Simulation summary

When HoInSn (Cmcm, No. 63) is calculated with r2SCAN+rVV10 (remark: 4f moments left out), the total magnetic moment per atom is 0.0 μ_B/atom. When a (10-1) slab of LaBi15O24 (P1, No. 1) is calculated with DFT-r2SCAN, the E_surf is 0.2 J/m².